amorphous SiO2 of ordinary density, built by bond switching, one triplet O2 molecule, at one cell's bottleneck, in a ring of 7 Si and 7 O atoms, centred 2.36 Å from the nearest atom of the undisturbed glass, closest contact O to O 2.48 Å by transition-state theory on r2SCAN+rVV10 (remark: this method missed its lab check on average over such films; the glass is a bond-switching model; the search can miss sites where the gas takes an electron or reacts; uncertain by an order of magnitude or more; this model of silica is too open, and so too permeable) → log10 of that cell's dilute-gas permeability in mol/(m s Pa) at 25 °C -27.8, log10 of that cell's dilute-gas permeability in mol/(m s Pa) at 200 °C -23.2, log10 of that cell's dilute-gas permeability in mol/(m s Pa) at 400 °C -20.7, log10 of that cell's dilute-gas permeability in mol/(m s Pa) at 900 °C -18.2
aqueous cleavage of the Si-O bond of SiF-O at a corner of the cage Si4O6, whose other corners bear H (a cluster model of SiO2) by H3PO4, 3 additional explicit water molecules, 1 M etchant, associative mechanism by PBE0-D3(BJ)/SMD//B3LYP-D4 (remark: this method missed its lab check) → ΔG(separated reactants → reactant complex) at 25 °C 30.2 kJ mol⁻¹, Gibbs free energy of the first transition state (Si-O bond formation) relative to the separated reactants at 25 °C 37.5 kJ mol⁻¹, ΔG(INT1, adduct) at 25 °C relative to separated reactants 21.6 kJ mol⁻¹, Gibbs free energy of TS2 (Si–O bond formation) relative to the separated reactants at 25 °C 32.2 kJ mol⁻¹, free energy of intermediate 2 (an adduct) with respect to the isolated reactants at 25 °C 12.9 kJ mol⁻¹, G(INT3, adduct) − G(separated reactants) at 25 °C 22.1 kJ mol⁻¹
P21/c ZrO₂ co-doped with 3.12% Gd and 3.12% Sc on the cation sublattice, charge-compensated by vacancies on 1.56% of O sites, relaxed lattice parameters and positions (zero stress), one Zr₃₀GdScO₆₃ SQS, no configurational averaging by r2SCAN+rVV10 (remark: not checked against measurements) → energy difference from the polar Pca2_1 phase, E − E(Pca2_1) -29.9 meV per formula unit
bare TiN(100), reaction Mo(cht)(CO)3 → MoC10H8O3* (in which its C bonds to the surface's N; Mo(cht)(CO)3 = tricarbonyl(cycloheptatriene)molybdenum), 1.16 nm² cell, gas at 10 Pa by transition-state theory on rev-vdW-DF2//r2SCAN+rVV10 (remark: this method missed its lab check on sticking probabilities; the adsorbed molecule has a nearly broken bond; the product can fall back, so it assumes a further step that takes 1 s; with estimated vibrations) → log10 of the net rate per site in s⁻¹ at 150 °C, ignoring competing reactions -7.4, log10 of the net rate per site in s⁻¹ at 250 °C, ignoring competing reactions -5.9, log10 of the net rate per site in s⁻¹ at 350 °C, ignoring competing reactions -5.6, log10 of the net rate per site in s⁻¹ at 450 °C, ignoring competing reactions -6.8